Calculated properties

In2BaO4 (space group P21/c)
functional: r2SCAN0
enthalpy of formation: -2.16 eV/atom

Yb2Ni12P7 (space group P-6)
functional: r2SCAN+rVV10
enthalpy of formation: -0.80 eV/atom

Bi2MnTe4 (space group R-3m)
functional: r2SCAN
enthalpy of formation: -0.34 eV/atom

α-SrSiO3 (space group C2/c)
functional: BEEF-vdW
enthalpy of formation: -3.07 eV/atom
observed: formation enthalpy = -1633.9 kJ/mol (298 K)

B2 IrZr
functional: vdW-DF3-opt2
enthalpy of formation: -0.81 eV/atom

PrB6 (space group Pm-3m)
functional: vdW-DF2
enthalpy of formation: -0.48 eV/atom

LiAlPO5H (space group P-1)
functional: LDA
enthalpy of formation: -2.70 eV/atom

zinc-blende CdSe
functional: AM05
enthalpy of formation: -0.59 eV/atom
observed: CdSe (α (hexagonal), P63mc): formation enthalpy = -136 kJ/mol (298 K)

monoclinic WO2 (space group P21/c)
functional: PBE+U
enthalpy of formation: -2.24 eV/atom
observed: formation enthalpy = -590 kJ/mol (298 K)

B2 CdTm
functional: vdW-DF2
enthalpy of formation: -0.24 eV/atom

β-GaS (space group P63/mmc)
functional: PET-MAD (a learned potential that was trained on r2SCAN), at its own relaxed structure and not DFT's
enthalpy of formation: -0.78 eV/atom
observed: formation enthalpy = -194.1 kJ/mol (298 K)

B2 CsBr
functional: r2SCAN
enthalpy of formation: -2.02 eV/atom
observed: formation enthalpy = -394.8 kJ/mol, or -2.046 eV/atom (298 K)